Simulation summary

B4Cr3W (space group Pc), +2.4% biaxial strain in the (001) plane | r2SCAN | theoretical band gap 0.00 eV